Computed values

| crystal | space group | functional | remark | highest Γ-point phonon frequency [cm-1] |
|---|---|---|---|---|
| Ru3Co2Ni | P3m1 | DFT-PBEsol | without LO-TO splitting | 295 |